When an O atom (bonded to Ru) of intact adsorbed RuO4 on (2×2)-O/Ru(0001) (0.25 ML, hcp hollow) (adsorption density 0.99 nm⁻²) is calculated with r2SCAN+rVV10 (remark: partly dissociated, with a bond stretched by over 18%; at best metastable, as a reacted form is lower), the bond length O-Ru is 1.65 Å and the height above the adsorbate-free surface's top heavy atom is 3.1 Å.

When an O atom (bonded to Ru, and to Si of the surface) of intact adsorbed RuO4 on amorphous Si3N4 with areal densities of 4.3 × 10¹⁴ NH2/cm² and 4.3 × 10¹⁴ NH/cm² (adsorption density 0.86 nm⁻²) is calculated with r2SCAN+rVV10 (remark: one small patch, and a learned potential made the glass; the surface is metastable, as it has a lower form; a bond of the surface opens), the bond length O-Ru is 1.96 Å, the bond length O-Si (to the surface) is 1.66 Å and the height above the adsorbate-free surface's top heavy atom is 0.0 Å.

We ran r2SCAN+rVV10 on an O atom (in O4Ru; bonded to Ru, and to C of the surface) of reacted RuO4 (turned into CH3O4Ru (with CH3 from the slab, on Si)) on amorphous SiO2 with 2.1 OSiMe3 and 2.1 OH per nm² (adsorption density 0.69 nm⁻²) (remark: one small patch, and a learned potential made the glass; the surface is metastable, as it has a lower form; other products may be lower) and found that its bond length O-Ru is 1.87 Å, its bond length O-C (to the surface) is 1.42 Å and its height above the adsorbate-free surface's top heavy atom is -0.8 Å.

When an O atom (in O3Ru; bonded to Ru) of reacted RuO4 (split into O3Ru (on Ir) and O (on Ir)) on bare (111)-oriented iridium surface (adsorption density 0.98 nm⁻²) is calculated with r2SCAN+rVV10 (remark: other products may be lower), the bond length O-Ru is 1.67 Å and the height above the adsorbate-free surface's top heavy atom is 3.5 Å.